First-principles data

Crystal & Method & Energy change on exchange with a surface atom [eV] \\
\hline
a single Pb adatom on Pt(100) & r2SCAN+rVV10 & 0.760 \\